With PBEsol ΔSCF on r2SCAN+rVV10 geometries, we obtain for an O atom (in ClMoO2; bonded to Mo, and to Zr of the surface; O-Mo 1.77 Å, O-surface Zr 2.20 Å) of reacted MoO2Cl2 (split into ClMoO2 (on O and Zr) and Cl (on Zr)) on pristine monoclinic ZrO₂(001) (coverage = 0.93/nm2) (remark: its lab check passed, but had no case like this; the surface is metastable, as it has a lower form; other products may be lower) an O 1s core ionization energy (relative to the vacuum level of the surface with no adsorbate, calibrated using one experimental peak) of 536.28 eV and an O 1s binding energy shift relative to the substrate peak of 0.46 eV.